Computed values

- CdK2O2 in I4/mmm, #139: PBEsol bulk modulus B 33 GPa
- MoRuNi2 in Pmm2: r²SCAN formation enthalpy 0.03 eV per atom
- Ga2ZnLa in R-3m, #166: r²SCAN electronic density of states near the Fermi level (within about 0.2 eV) 0.336 states/eV per atom, Fermi velocity averaged over the Fermi surface 6.281 10⁵ m/s, Drude plasma energy ħω_p averaged over directions 4.136 eV, Drude plasma frequency for light polarized in the basal plane 4.218 eV, Drude plasma energy ħω_p along the c axis 3.967 eV, ρ × λ (directional average) 19.76 10⁻¹⁶ Ω m²
- TiYNO2 in I212121, #24: r²SCAN mean atomic volume 11.5 Å3/atom